Computed values

compound; symmetry; case; functional; remark; result
amorphous In-Ga-Zn oxide (In:Ga:Zn = 3:1:1); -; "In atom (bonded to 5 O; 3.97 Å from the defect) at an O vacancy with one H 2.8 Å away (charge -1; as H on metal; the missing O was bonded to 3 In and 1 Ga; the metals nearest to the vacant site are Ga at 1.4 Å, In at 2.0 Å, In at 2.5 Å, In at 3.6 Å and Ga at 3.9 Å)"; LAK on r2SCAN geometries; "such values missed their lab check, which had only other elements; a learned potential made the glass; metals trap two of the electrons, and in HSE06 such forms are almost never as stable as charge +1"; ¹¹⁵In NQCC (C_Q) 152 MHz
wurtzite AlN; P63mc; nearest-neighbor Be_Al–C_N pair, most stable geometry for each charge state; r²SCAN; "the pair may not be bound; not checked against measurements"; "relaxation volume in charge state -2 with the Fermi level at the valence band maximum 0.9 Å3; relaxation volume ΔV_rel of the -2 charge state, Fermi energy at the conduction band edge -12.6 Å3; sensitivity of the defect formation energy to biaxial tensile strain in the (001) plane, charge state -2, electron chemical potential at the VBM -252 meV/%; rate of change of the formation energy with uniaxial-stress tensile strain along [100], q = -2, Fermi energy at the valence band edge, lowest value over orientations -91 meV/%; maximum strain derivative of the defect formation energy over orientations, uniaxial tension along [100], charge state -2, Fermi level at the VBM -88 meV/%"
interstitial H near the interface of SiO2 on relaxed Si0.25Ge0.75(001); -; 0.4 Å into the Si0.25Ge0.75 from interface 1, 2 Si neighbours at charge +1, 1 Si at charge -1; r²SCAN; "one site in one model; its rebonding leaves an atom further out short of a bond; the same calculation in HSE06 missed its lab check"; +1/-1 trap level above the Si0.25Ge0.75 valence band edge 0.28 eV
TiN; Fm-3m; ordered alloy with Cr on 1 of 8 Ti sites, neutral Ti7CrN8 cell of symmetry Fm-3m, in tension along [100], other stresses relaxed; r²SCAN; "the structure may change to another form before the highest stress; the magnetic moment jumps along the path"; "strain perpendicular to both the pulling direction and [010] at 7.5% axial extension -1.2 %; strain perpendicular to both the pulling direction and [010] at 10% axial extension -1.6 %; strain perpendicular to both the pulling direction and [010] at 12.5% axial extension -1.9 %; strain perpendicular to both the pulling direction and [010] at 15% axial extension -2.2 %; strain perpendicular to both the pulling direction and [010] at 17.5% axial extension -2.5 %; strain perpendicular to both the pulling direction and [010] at 20% axial extension -2.8 %"
clean (-111) facet of m-HfO2; -; ligand transfer O* + GeF4 → O-GeF3* + F*, which hands F to a top Hf atom (originally bonded to 6 O), A = 1.31 nm² per surface cell; RPBE//r2SCAN+rVV10; "not checked against measurements; a higher saddle may lie on the way; the saddle covers only a later part of the step; the saddle covers only part of the step"; Ea,rev -0.02 eV
Al(C2H5)Cp adsorbed on Al/Ru-terminated RuAl(110); -; -; rev-vdW-DF2; "an adsorbate's ring lies on the surface, and has nearly left its metal; some starts fell apart, so it may be short-lived"; "net Bader charge of the adsorbate 0.10 e; change in work function due to adsorption of one adsorbate per 1.01 nm² -0.55 eV; highest adsorbate normal-mode frequency (harmonic approximation) 3083 cm-1"
monoclinic ZrO2; P21/c; nearest-neighbor C_O–Ge_Zr pair, charge +1, spin 1/2, on the O site with 4 Zr at a mean 2.21 Å, about C1 symmetry, nucleus: Ge with 3 O at 1.78 to 1.81 Å and 1 C at 1.90 Å, part of the defect, 1.9 Å from the atom with the most spin; HSE; "this charge is never the stable one; the isotropic part lacks core polarization"; "isotropic hyperfine coupling A_iso of the ⁷³Ge nucleus 29.0 MHz; anisotropic ⁷³Ge hyperfine coupling constant b (A∥ = a + 2b) -1.37 MHz"
Cu substituting for Ni at the Σ5 (210)[001] symmetric tilt grain boundary in CsCl-type NiAl; -; 5.45 solute atoms per nm²; LAK + Landauer transport; "the same calculation in r2SCAN missed its lab check on pure metals' clean boundaries; may not be converged"; "solute contribution to the specific grain boundary resistance 0.097 fΩ m²; RA product 0.948 fΩ m²; mean electron reflectivity 49.0 %; ballistic Landauer conductance per unit area 0.5172 ×10¹⁵ S/m²"
amorphous Al2O3 surface at a coverage of 7.2 OH per nm²; -; C atom (bonded to 3 H and O) of intact adsorbed Hf(MeCp)2Me(OMe), 0.45 nm⁻² coverage; HSE06 ΔSCF on r2SCAN+rVV10 geometries; "its lab check passed, but had no case like this; one small patch, and a learned potential made the glass; the surface is metastable, as it has a lower form; a bond of the surface opens"; C 1s core ionization energy (relative to the vacuum level of the surface with no adsorbate, calibrated using one experimental peak) 291.45 eV
amorphous In-Zn oxide (In:Zn = 1:2); -; O atom (bonded to 4 Zn at 1.92 to 2.02 Å), defect-free, quenched sample 6; r²SCAN; "such values missed their lab check; a learned potential made the glass"; "oxygen-17 quadrupolar coupling C_Q -3.83 MHz; EFG asymmetry parameter η 0.51"
α-cristobalite SiO2(101) with OSiMe3 and OH coverages of 2.4 and 2.4 nm⁻²; -; "Hf atom (in a molecule with no bond to the surface; bonded to O and 11 C) of intact adsorbed Hf(MeCp)2Me(OMe), 0.61 nm⁻² coverage"; r2SCAN on r2SCAN+rVV10 geometries; one of several forms of this termination; "Bader effective charge of hafnium in the ground state 2.20 e; Bader charge of Hf with the core hole (hole charge included) 2.12 e; adsorbate Bader electron gain in the core-hole state (overstates charge transfer) 0.05"
rutile (TiO2); -; Co_Ti, charge -1, spin 2, about D2h symmetry, nucleus: Co with 6 O at 1.97 to 2.01 Å, part of the defect and with the most spin; HSE; "transition-metal guests' couplings missed their lab check; the ground state is unsure; the orbital term is left out, and may be large"; "⁵⁹Co principal hyperfine coupling constant (smallest in magnitude) -71.0 MHz; intermediate-magnitude principal value of the ⁵⁹Co hyperfine tensor -200 MHz; largest-magnitude ⁵⁹Co principal HFCC Aii -229 MHz; core-polarization contribution to the isotropic hyperfine coupling of ⁵⁹Co -210 MHz"
Cu; Fm-3m; brittle cleavage along a (111) sheet of S solutes occupying Cu lattice sites, 6.03 S atoms/nm² (1 per 3 primitive surface cells), charge-neutral supercell, cleaved between atomic layers 2.06 Å apart; r²SCAN; -; "unrelaxed separation energy at an opening displacement of 0.25 Å 0.158 J/m^2; unrelaxed separation energy at an opening displacement of 0.45 Å 0.387 J/m^2; unrelaxed separation energy at an opening displacement of 0.65 Å 0.623 J/m^2; unrelaxed separation energy at an opening displacement of 0.9 Å 0.887 J/m^2; unrelaxed separation energy at an opening displacement of 1.4 Å 1.278 J/m^2; unrelaxed separation energy at an opening displacement of 2.2 Å 1.577 J/m^2"
zinc-blende GaAs; F-43m; Se on As's site next to Zn on Ga's site, charge 0, atom: Zn with 3 As at 2.42 Å and 1 Se at 2.58 Å, part of the defect; r²SCAN; -; ground-state partial charge on zinc from Bader analysis 0.60 e
bixbyite In2O3; Ia-3; Ca on In's site, on the In site with 6 O neighbours at a mean 2.18 Å, net spin 2 μB at charge +1 and 1 μB at charge 0; DD-r2SCAN; "the same atoms are lower as another defect; such values missed their lab check"; "effective phonon energy ħΩ in charge state +1, along the +1/0 configuration coordinate 25 meV; E(q = 0, Req of q = +1) − E(q = 0, Req of q = 0) 1.37 eV; Huang–Rhys factor in charge state 0, starting from the geometry of charge state +1 39; effective phonon energy ħΩ in charge state 0, along the +1/0 configuration coordinate 32 meV; PL band width W(0 K) for electron capture by the +1 state 0.52 eV"
amorphous indium gallium zinc oxide with an atomic ratio of In:Ga:Zn = 1:3:6; -; "Ga atom (bonded to 4 O; to 5 O without the defect; 3.35 Å from the defect) at interstitial H (charge -1; as H on metal; nearest metals Zn at 1.7 Å, Zn at 1.7 Å, Ga at 2.9 Å, Zn at 3.1 Å and Ga at 3.4 Å)"; HSE06 on r2SCAN geometries; "such values missed their lab check; a learned potential made the glass; usually not the lowest form at this charge; the sign means little, as η is near 1"; ⁷¹Ga quadrupolar coupling constant C_Q -29.0 MHz
ZrN; Fm-3m; Ir_N; PBEsol on r2SCAN geometries; not checked against measurements; Ir impurity formation energy, referenced to bulk Ir and N2 6.59 eV
GaN; P63mc; Ga-site Cu at a full basal ⟨a⟩ screw dislocation, Burgers vector 1/3⟨11-20⟩, line along ⟨11-20⟩, core structure: shuffle set, in the middle of a six-membered ring, one defect per 12.7 Å of line; HSE06 on r2SCAN geometries; the same calculation in r2SCAN missed its lab check in Si; "defect–dislocation interaction energy, attraction counted as positive, Fermi energy 0.16 eV above the valence band edge 1.04 eV; defect–dislocation interaction energy, attraction counted as positive, Fermi energy 2.98 eV above the valence band edge 1.16 eV"
scandium-doped Hf0.25Zr0.75O2 in the polar Pca2_1 phase, Sc on 12.5% of cation sites with compensating V_O on 3.12% of O sites; -; σ = 0, Zr21Hf7Sc4O62 SQS (one configuration), homogeneous P reversal through Pbcm, O anions traversing the metal planes; DFT-LDA; not checked against measurements; "switching barrier Eb 173.4 meV per formula unit; energy of the polarization-reversed state with respect to the starting state, for a fixed dopant arrangement 15.5 meV per formula unit; Psp (half the switching charge along c) 77.2 μC/cm²"
TiSi; Pnma; Bi_Si; optB86b-vdW on r2SCAN geometries; not checked against measurements; Bi impurity formation energy, referenced to bulk Bi and bulk Si 3.25 eV
decomposition of surface-bound Ni(PF3)4 to surface-bound Ni(PF3)3 and PF3 on aluminum-terminated Ni2Al3(10-11); -; -; harmonic transition-state theory on RPBE//rev-vdW-DF2; "only an estimate, as no saddle converged; the reactant is unbound in this method, so this means little"; "log10(k1/s⁻¹), forward step, T = 200 °C -2.0; log10(k1/s⁻¹), forward step, T = 300 °C 0.6; log10(k1/s⁻¹), forward step, T = 400 °C 2.4"
amorphous InGaZnO4 of low density (5.24 g/cm³); -; "O atom (bonded to 3 Ga; 3.04 Å from the defect) at an O vacancy with one H 3.9 Å away (charge -1; as H on metal; the missing O was bonded to 2 In and 1 Ga; the metals nearest to the vacant site are In at 1.6 Å, In at 2.0 Å, In at 2.9 Å, In at 3.5 Å and Ga at 3.5 Å)"; r²SCAN; "such values missed their lab check; a learned potential made the glass; metals trap two of the electrons, and in HSE06 such forms are almost never as stable as charge +1"; "oxygen-17 quadrupolar coupling C_Q 5.69 MHz; EFG asymmetry parameter η 0.30"
amorphous indium gallium zinc oxide with an atomic ratio of In:Ga:Zn = 1:2:1; -; "O atom (bonded to 2 Ga and 1 Zn; to 2 Ga and 2 Zn without the defect; 1.51 Å from the defect) at interstitial H (charge -1; as a hydroxyl; nearest metals Ga at 2.2 Å, Zn at 2.4 Å, Zn at 2.5 Å, Ga at 2.5 Å and Zn at 2.6 Å)"; LAK on r2SCAN geometries; "such values missed their lab check; a learned potential made the glass; metals trap two of the electrons, and in HSE06 such forms are almost never as stable as charge +1; includes a lasting rearrangement of the glass"; oxygen-17 quadrupolar coupling C_Q -4.28 MHz
adsorbed OH splitting into H* and O* on the Al/Rh-terminated RhAl (110) facet precovered with 8.9 O per nm²; -; lateral cell area: 1.01 nm²; r2SCAN+rVV10//rev-vdW-DF2; "not checked against measurements; the surface itself rearranges; the layer rearranges into a higher form than its reference, and a lower one may exist; may include a further rebuilding of the surface"; reaction energy E_rxn, non-interacting separate adsorbates 0.57 eV
O vacancy with added H near the interface of SiO2 on the polar faces of GaN; -; interface 1 between GaN (Ga face, (0001)) and amorphous SiO2, 2.5 Å into the SiO2; HSE; "one site in one model; the passivant doesn't stay bonded at the defect"; "total spin magnetization in charge state -1 0.00 μB; shortest bond length of the H atom, to Ga, charge state -1 1.534 Å; atomic charge of H in the intrinsic atomic orbital basis, charge state -1 -0.13 e"
O-site N near the a-HfO2/a-In3GaZn2O8 interface; -; 0.5 Å into the amorphous In3GaZn2O8 from interface 1, at a site bonded to 1 Ga + 1 Hf + 1 Zn, Fermi level at the VBM of amorphous In3GaZn2O8, against N2 molecules and O2 molecules; HISS; "one site in one model; includes a wider rearrangement of the stack; not converged with the cell's size; its depth differs with its charge; not checked against measurements"; defect formation energy in charge state +4 -2.57 eV
amorphous indium gallium zinc oxide with an atomic ratio of In:Ga:Zn = 1:4:1; -; "Ga atom (bonded to 5 O and 1 H; to 5 O without the defect; 1.83 Å from the defect) at interstitial H (charge -1; as H on metal; nearest metals Zn at 1.6 Å, Ga at 1.8 Å, Ga at 2.4 Å, Ga at 2.8 Å and Ga at 2.9 Å)"; HSE06 on r2SCAN geometries; "such values missed their lab check; a learned potential made the glass; usually not the lowest form at this charge; includes a lasting rearrangement of the glass"; ⁷¹Ga quadrupolar coupling constant C_Q -11.4 MHz
an adatom of Pt on free-standing monolayer 1T-HfSe2; -; -; rev-vdW-DF2; -; preferred charge state when the Fermi level lies at the middle of the band gap 0.00 e
amorphous In-Zn mixed oxide with a molar In-to-Zn ratio of 2:1; -; O atom (bonded to 4 In at 2.05 to 2.45 Å), melt-quench model no. 3, without defects; HSE06 on r2SCAN geometries; "such values missed their lab check; a learned potential made the glass"; oxygen-17 quadrupolar coupling C_Q -2.78 MHz
hydrogen interstitial (H_i) in amorphous In-Ga oxide with In:Ga = 3:1; -; number of atoms: 180, sample index: 8; HSE06 + transition-state theory with r2SCAN prefactors; "a learned potential made the glass; the activation energy is too high, to judge by measurements"; "log10 of the defect diffusivity in cm²/s, charge +1, 100 °C -20.6; log10 of the defect diffusivity in cm²/s, charge +1, 200 °C -16.6; log10 of the defect diffusivity in cm²/s, charge +1, 300 °C -14.0; log10 of the defect diffusivity in cm²/s, charge +1, 400 °C -12.1"
the second transition state in the aqueous cleavage of the In-O bond of In(OH)2(H2O)-OIn(OH)2(H2O) (a cluster model of In2O3) by H3PO4; -; "3 further explicit waters, etchant at 1 mol/L, a path on which the metal first binds the new group; at this point: In-O forms and H transfer"; B3LYP-D4/C-PCM; -; "interatomic distance r(In-O) for the bond to the departing group 2.205 Å; magnitude of the imaginary frequency ν‡ 545 cm-1; In-O distance (forming bond) 2.400 Å; angle θ between the incipient bond and the bond to the leaving group (LG) 89 degrees"
first transition state in the aqueous cleavage of the Si-Ge bond of SiH-Ge at a corner of a ten-atom cage cut from silicon and capped with H, as on a (111) face, with Si elsewhere (a cluster model of SiGe) by HF2⁻; -; "3 further explicit waters, etchant at 1 mol/L, associative path; at this point: Si-F forms"; B3LYP-D4/C-PCM; -; "interatomic distance r(Si-Ge) for the bond to the departing group 2.493 Å; magnitude of the imaginary frequency ν‡ 93 cm-1; Si-F distance (forming bond) 2.126 Å; angle θ between the incipient bond and the bond to the leaving group (LG) 175 degrees"